DFT (PBE) gives α-bismuth triborate ((100) biaxial strain, ε = +0.75%) a perpendicular strain ε⊥ along the (100) normal of -0.438 %.